When atomic H adsorbed on Si-terminated C54-TiSi2(111) precovered with 3.9 (Cp) per nm² (1.82 nm² cell) is calculated with rev-vdW-DF2 (remark: the layer has a lower arrangement that the search missed), the shortest bond from adsorbate H to surface Si is 1.59 Å and the shortest bond from adsorbate H to surface Ti is 1.95 Å.
When SiHCl3* → SiHCl2* + Cl* on Co/Si-terminated CoSi(100) with 4.3 preadsorbed PF3 per nm² (1.17 nm² cell) is calculated with optB88-vdW//rev-vdW-DF2 (remark: not checked against measurements; an adsorbed state may be short-lived), the reaction energy (each species adsorbed separately) is -0.38 eV.
We ran rev-vdW-DF2 on the Ag_Si defect 0.7 Å beneath the Si/Ti-terminated (210) surface of TiSi (axes b < c < a) (remark: this method missed its lab check on pure metals) and found that its substitution energy (Ag taken from solid Ag, Si returned to solid Si) is 2.34 eV and its segregation energy (from the like site 5.0 Å deep, negative if this site is favored) is -0.10 eV.
We ran ωB97X-D3(BJ) on the reaction of SiH2IOH with H2O to form SiH2(OH)2 and HI in the gas phase and found that its Si-I distance (reacting bond in the first reactant) is 2.43 Å, its Si-I Mayer bond order (reacting bond in the first reactant) is 1.13, its Hirshfeld charge on the Si in the first reactant is 0.37 e, its H-O distance (reacting bond in the second reactant) is 0.96 Å and its H-O Mayer bond order (reacting bond in the second reactant) is 1.00.
We ran PBEsol on tin at the coincidence-lattice interface between Mo(110) and the Si-terminated (111) face of cubic 3C-SiC (one solute atom per 0.84 nm², matched at 6:5 surface cells, rotated by 19.5°, SiC strained by 2.3% and 0.2%) (remark: not checked against measurements; an idealized interface, with no sites tried inside the SiC) and found that its segregation energy from a substitutional site in bulk Mo (negative if bound) (most stable site) is -0.15 eV.
When the reaction CH2CH(CH)O* → CH2CHO* + CH* on Pt(111) is calculated with harmonic transition-state theory on optB88-vdW//rev-vdW-DF2 (remark: the same calculation in rev-vdW-DF2 missed its lab check on barriers), the log10 of the forward rate constant in s⁻¹ (200 °C) is 7.7, the log10 of the forward rate constant in s⁻¹ (300 °C) is 8.7, the log10 of the forward rate constant in s⁻¹ (400 °C) is 9.5 and the log10 of the backward rate constant in s⁻¹ (300 °C, per site at unit coverages) is -3.8.
When diffusion of interstitial gold in CaF2 in Fm-3m (path: the lowest for long-range travel, charge +1) is calculated with HSE06 (remark: not checked against measurements), the migration barrier is 0.84 eV, the migration volume (positive if pressure raises the barrier) is 10.2 Å³, the slope of the migration barrier with tensile biaxial strain in the (001) plane (minimum over orientations) is -103 meV/%, the slope of the migration barrier with tensile biaxial strain in the (001) plane (maximum over orientations) is -29 meV/%, the slope of the migration barrier with tensile strain under uniaxial stress along [110] (minimum over orientations) is -91 meV/% and the slope of the migration barrier with tensile strain under uniaxial stress along [110] (maximum over orientations) is 76 meV/%.
We ran r2SCAN on AlAs in F-43m (in biaxial tension in (110), equal strains in the plane, free along its normal) and found that its strain normal to the plane (at 12% biaxial strain) is -3.8 %, its strain normal to the plane (at 14% biaxial strain) is -4.1 %, its strain normal to the plane (at 16% biaxial strain) is -4.1 %, its strain normal to the plane (at 18% biaxial strain) is -4.3 %, its strain normal to the plane (at 20% biaxial strain) is -4.4 % and its strain normal to the plane (at 22% biaxial strain) is -4.4 %.
When a Zn atom (bonded to 4 O at 1.93 to 1.99 Å) in amorphous ternary oxide containing gallium and zinc in a mole ratio of 2 to 1 (defect-free, quenched sample 8) is calculated with LAK on r2SCAN geometries (remark: such values missed their lab check; a learned potential made the glass; the sign means little, as η is near 1), the quadrupole coupling C_Q of ⁶⁷Zn is -11.2 MHz.
When SiH2F(ads) → SiH2(ads) + F(ads) on CoSi2(110) with mixed Co/Si termination is calculated with optB88-vdW//rev-vdW-DF2 (remark: not checked against measurements), the reaction energy (each species adsorbed separately) is 0.29 eV.
We ran r2SCAN-D4/SMD//B3LYP-D4 with no outer waters on Cu(H2O)4+ + C6H18N4 = Cu(C6H18N4)+ + 4 H2O (in water) (ligand, in any protonation state: triethylenetetramine) (remark: the same calculation in ωB97M-V/SMD missed its lab check; the method's mean absolute error on like measurements is 10.1 log units) and found that its log10 of the binding constant at 25 °C is 25.0.
We ran r2SCAN on HSE06 geometries on the (C_O + Ge_Ga) complex in beta-Ga2O3 in C2/m (charge 0, spin 1/2, on the Ga site with 4 O at a mean 1.84 Å and the O site with 3 Ga at a mean 1.87 Å, about C1 symmetry, nucleus: O with 3 Ga at 1.85 to 1.94 Å, 2.96 Å from the atom with the most spin) (remark: in a test radical the isotropic part was over 25% off the all-electron value) and found that its isotropic ¹⁷O hyperfine coupling a is -12.5 MHz and its axial ¹⁷O hyperfine coupling b (A∥ = a + 2b) is -5.19 MHz.
When aniline adsorbed on AlN(10-10), with one OH on each top Al and one H on each top N (coverage 1.08 per nm², intact) is calculated with r2SCAN+rVV10 (remark: not checked against measurements; the surface is metastable, as it has a lower form), the adsorption energy (negative if bound) is -0.72 eV.
When Cu_La in hexagonal La2O3 in P-3m1 (charge +1, spin 1/2, about C1 symmetry, nucleus: La with 7 O at 2.33 to 2.81 Å, 2.81 Å from the atom with the most spin) is calculated with PBEsol on HSE06 geometries (remark: a lower, rearranged state exists), the net spin on the atom (in its Voronoi cell) is -0.005 electrons.
When a surface Hf atom (bonded to 4 F and 4 O; 2.3 Å below the adsorbate-free surface's top heavy atom) beside intact adsorbed HF on fluorinated monoclinic HfO2(-111) with a surface F density of 18.3 × 10¹⁴ cm⁻² (coverage 0.76 per nm²) is calculated with PBEsol ΔSCF on r2SCAN+rVV10 geometries (remark: its lab check passed, but had no case like this; the surface is metastable, as it has a lower form; its calibration, in a metal, may not carry over; a bond of the surface opens; less sure for a transition metal in a compound), the core-level Hf 4f7/2 binding energy (from the vacuum level of the adsorbate-free surface, calibrated to one measured line) is 24.48 eV.
We ran PBEsol ΔSCF on HSE06+D3(BJ) geometries on an S atom (bonded to 3 Mo at 2.35 to 2.37 Å; 3.1 Å from the defect's centre; 1.5 Å into the monolayer MoS2 from the other interface) at an S vacancy (charge -2; spin moment 2 μB; 1.5 Å into the monolayer MoS2 from the interface) in a stack of amorphous HfO2 on monolayer MoS2 (remark: atoms' shifts narrowly missed their lab check; one small model of the interface) and found that its initial-state part of the S 2p shift (relative to the same atom without the defect) is -1.00 eV and its final-state (screening) part of the S 2p shift (relative to the same atom without the defect) is 0.17 eV.
We ran transition-state theory on HSE06-D3(BJ)//r2SCAN+rVV10 on the reaction O-AlMeCl* + H → O-AlCl(CH2)* + H2 (hydrogen abstraction by a radical; following O-H* + AlMe2Cl → O-AlMeCl* + CH4; the grafted Al is bonded to one O and one OH of the surface) on α-cristobalite SiO2(101) surface with 4.9 single silanol groups/nm² (1.63 nm² cell) (remark: not checked against measurements) and found that its log10 of the rate of crossing the barrier in s⁻¹ (from the gas at 1 Torr, per free site, 100 °C) is 1.6, its log10 of the rate of crossing the barrier in s⁻¹ (from the gas at 1 Torr, per free site, 200 °C) is 2.1, its log10 of the rate of crossing the barrier in s⁻¹ (from the gas at 1 Torr, per free site, 300 °C) is 2.5 and its log10 of the rate of crossing the barrier in s⁻¹ (from the gas at 1 Torr, per free site, 400 °C) is 2.7.
When Ca on C's site in 4H-SiC in P63mc (4H polytype, hexagonal (h) C site, charge +2, Ca relaxed off the site, no free-carrier scattering, 1e20 defects/cm³) is calculated with PBEsol (partly with r2SCAN force constants) + T-matrix and Boltzmann transport (remark: the same calculation in r2SCAN missed its lab check on dopants that give free carriers; the defect's scattering is probably a little low; rough, as its electronic state depends on the k-points), the mean phonon-defect scattering rate (2 THz) is 1.3 ns⁻¹, the mean phonon-defect scattering rate (3 THz) is 23 ns⁻¹, the mean phonon-defect scattering rate (4 THz) is 320 ns⁻¹, the mean phonon-defect scattering rate (6 THz) is 170 ns⁻¹, the mean phonon-defect scattering rate (8 THz) is 170 ns⁻¹ and the mean phonon-defect scattering rate (12 THz) is 160 ns⁻¹.
When Be on Mg's site in MgZnSe2 in P-4m2 (an ordered alloy) is calculated with r2SCAN+rVV10 with HSE06 band edges, the only stable charge is 0.00 e.
We ran r2SCAN+rVV10 on the band of the umbrella of CH3 bonded to Si (one mode per cell) at the reacting site after the step SiMe3(NMe2) → SiMe3* + NMe2* on clean W(110) (1.1 nm² cell) (remark: not checked against measurements; the product may have lower forms) and found that its infrared intensity (per cell, field normal to the surface) is 1.2 km/mol.
We ran r2SCAN on an O atom (bonded to 3 Ga; 3.48 Å from the defect) (the higher in coupling of 2 such) at an O vacancy (charge +2; the missing O was bonded to 3 Ga; nearest metals Ga at 2.2 Å, Ga at 2.6 Å, Ga at 2.9 Å, Ga at 3.1 Å and Ga at 3.1 Å) in amorphous ternary oxide containing indium and gallium in a mole ratio of 1 to 5 (remark: such values missed their lab check; a learned potential made the glass) and found that its quadrupole coupling C_Q of ¹⁷O is 6.44 MHz and its field-gradient asymmetry η is 0.53.
We ran r2SCAN+rVV10 on a C atom (bonded to H and 2 C, and to Ni of the surface) of adsorbed MgCp2 (with a ligand detached from its metal) on bare NiAl(110) (coverage 1.08 per nm²) (remark: partly dissociated, with a bond stretched by over 18%) and found that its bond length C-H is 1.09 Å, its shortest bond length C-C is 1.43 Å, its longest bond length C-C is 1.45 Å, its bond length C-Ni (to the surface) is 2.13 Å and its height above the adsorbate-free surface's top heavy atom is 2.1 Å.
We ran HSE06 on Al on Ti's site next to interstitial H in tetragonal SrTiO3 in I4/mcm (charge +1, spin 1/2, about C1 symmetry, nucleus: Sr with 1 H at 2.44 Å and 11 O at 2.54 to 2.87 Å, 2.85 Å from the atom with the most spin) (remark: some of the distortion may be the host's own; the isotropic part lacks core polarization) and found that its principal ⁸⁷Sr hyperfine value (smallest in size) is 4.41 MHz, its principal ⁸⁷Sr hyperfine value (middle in size) is 4.79 MHz and its principal ⁸⁷Sr hyperfine value (largest in size) is 5.72 MHz.
We ran detailed balance with unit sticking on optB88-vdW//rev-vdW-DF2 on Al(iPr-amd)I2 adsorbed on Al-terminated Ni2Al3(10-11) (iPr-amd: N,N'-diisopropylacetamidinate) (remark: the same calculation in rev-vdW-DF2 missed its lab check on binding energies; some starts fell apart, so it may be short-lived) and found that its log10 of the desorption rate constant in s⁻¹ (200 °C) is -3.8, its log10 of the desorption rate constant in s⁻¹ (300 °C) is 0.4 and its log10 of the desorption rate constant in s⁻¹ (400 °C) is 3.4.